First-principles data

[HSE06+BSE] scandium disilicate [P21/c, no. 14], at the lattice parameters of Y2Si2O7: binding energy of the lowest direct exciton = 1.367 eV, energy of the lowest bright exciton = 5.019 eV, refractive index at 589 nm with excitons = 1.884; vs experiment: unstrained Sc2Si2O7 (C2/m): refractive index 1.785 (at 589 nm, middle principal value)
[DFT (PBEsol)] Hf2V2C3 (hafnium vanadium carbide) [I4/mmm, no. 139]: elastic constant C33 = 384.9 GPa, elastic constant C44 = 127.8 GPa, Poisson's ratio (Hill average) = 0.247, longitudinal speed of sound in a polycrystal = 6.388 km/s, transverse speed of sound in a polycrystal = 3.701 km/s, elastic Debye temperature = 536.1 K
[DFT (PBEsol)] ScCdAsSe [R3m, no. 160]: static permittivity = 12.5
[DFT (PBEsol)] Zr3ON [R-3, no. 148]: elastic constant C33 = 335.9 GPa, elastic constant C44 = 111.6 GPa, Poisson's ratio (Hill average) = 0.260, longitudinal speed of sound in a polycrystal = 7.010 km/s, transverse speed of sound in a polycrystal = 3.991 km/s, elastic Debye temperature = 547.3 K
[DFT (r2SCAN)] InLi2RbBr5Cl [P1, no. 1], P = 2 GPa: volume = 28.7 Å³/atom
[r2SCAN+SOC] MgHf4InN2 [P-6m2], on the lattice of MgTi4InN2: density of states within about 0.2 eV of the Fermi level = 0.357 states/eV per atom
[MACE-MPA-0 (machine-learned potential)] intermetallic Ti4MoPd [P4/mmm, no. 123] (remark: doubtful: the cell is unstable against strain in DFT): shear modulus (Hill average) = 30.65 GPa, Young's modulus (Hill average) = 85.85 GPa, elastic constant C11 = 179.1 GPa, elastic constant C12 = 103.7 GPa, elastic constant C13 = 130.7 GPa, elastic constant C33 = 234.1 GPa
[rVV10] trigonal Se [P3121] (remark: without LO-TO splitting): top optical phonon = 193 cm-1; vs experiment: highest zone-centre phonon 237 cm⁻¹ (trigonal selenium, single crystal, A1, Raman)
[HSEsol] intermetallic Li3Ga [Fm-3m, no. 225], (110) biaxial strain, ε = -1.2% (remark: without LO-TO splitting): top optical phonon = 408 cm-1
[PET-OMat-S (machine-learned potential)] intermetallic ZrRhPdAg [Pmmm, no. 47]: shear modulus (Hill average) = 73.56 GPa, Young's modulus (Hill average) = 191.5 GPa, Poisson's ratio (Hill average) = 0.302, longitudinal speed of sound in a polycrystal = 5.036 km/s, transverse speed of sound in a polycrystal = 2.684 km/s, elastic Debye temperature = 349.9 K
[DFT-LDA] HfSi3C4 [P-4m2]: energy of formation = -0.09 eV/atom
[rVV10] Hf2SnZrSe8 (hafnium tin zirconium selenide) [P3m1, no. 156]: energy of formation = -1.04 eV/atom
[DFT (PBEsol)] SrLaAg2Sb2 [P-3m1]: energy of formation = -0.76 eV/atom
[DFT (PBEsol)] NiAu2Zn [Pmmm] (remark: without LO-TO splitting): top optical phonon = 209 cm-1
[DFT (r2SCAN)] MgLaAgIn [F-43m]: energy of formation = -0.42 eV/atom
[hybrid DFT (HSE06)] B2 AlPd: density of states within about 0.2 eV of the Fermi level = 0.258 states/eV per atom, mean Fermi velocity = 12.04 10⁵ m/s
[PBEsol+SOC] intermetallic Sc3Ir2Ag [P4/mmm, no. 123]: calculated band gap = 0.00 eV
[rev-vdW-DF2] ScNaF4 [P4/mmm]: energy of formation = -3.61 eV/atom
[PET-OMat-S (machine-learned potential)] ordered TiSi0.5Sn0.5 [I-4m2, no. 119]: bulk modulus = 118 GPa
[DFT (r2SCAN)] BaSrNi2O6 [Fm-3m]: volume = 11.5 Å³/atom
[HSE06+D3(BJ)] PtSSe [R-3m, no. 166], under +5.4% shear between [1-100] and [0001]: calculated band gap = 0.20 eV
[GW (G₀W₀@PBEsol)] LiNbO3 [P4mm]: calculated band gap = 3.72 eV; vs experiment: LiNbO3 (R3c): band gap 4.0 eV (approximate value)
[hybrid DFT (HSE06)] K6Au4BrCl [I4/mmm]: mean electron mass = 0.31 m_e
[DFT (PBEsol)] MgPb2S3 (magnesium lead sulfide) [Immm, no. 71]: lowest optical phonon at the zone centre (negative if imaginary) = -69.89 cm⁻¹
[DFT (PBEsol)] B3N2As [I-4m2, no. 119], [110] axis strained uniaxially by +1.5% (remark: without LO-TO splitting): top optical phonon = 983 cm-1
[TASK] Ba4AsBiO [I4mm, no. 107]: hole mass (harmonic mean over directions) = 0.414 m_e
[DFT (r2SCAN)] Pb2OSe [I-42d, no. 122]: density = 7.247 g/cm³, mean distance to the nearest neighbour = 2.561 Å, lattice constant a = 6.291 Å, lattice constant c = 11.80 Å, mean distance from the Pb site to its 2 nearest neighbours = 2.428 Å
[MS1] Al4SbP3 [P21]: calculated band gap = 0.97 eV
[DFT (r2SCAN)] Mg2As2S4BrCl [Cm, no. 8], at the lattice parameters of Mg2Sb2S4BrCl: calculated band gap = 1.32 eV
[r2SCAN+SOC] KLaSSe [R3m]: calculated smallest direct gap = 3.003 eV
[DFT (r2SCAN)] Hf2ZnN (hafnium zinc nitride) [R-3m, no. 166]: density of states within about 0.2 eV of the Fermi level = 0.349 states/eV per atom, mean Fermi velocity = 4.962 10⁵ m/s
[GLLB-SC] Sr4Se3Te [I4/mmm] (remark: doubtful): mean electron mass = 0.41 m_e